Calculated properties

B27 HfB, isolated Mg solute atom by r2SCAN => heat of solution of magnesium on the hafnium sublattice 2.16 eV, Hf-site substitutional solution enthalpy of Mg at solute saturation 2.18 eV, Mg_Hf defect relaxation volume ΔV_rel -1.4 Å3